First-principles data

Calculations on anti-La2O3-type Mg3Sb2 with WC yield a calculated band-gap energy of 0.16 eV. In the lab, it shows a band gap of 0.82 eV (0 K).